CuHf₃C [Cmcm], (110)-oriented surface, 9.5-Å-thick slab / hybrid DFT (HSE06) / electron work function 3.2 eV
Sc5Fe [C2/m], (100) surface, 15.3 Å film / DFT (r2SCAN) / electron work function 3.1 eV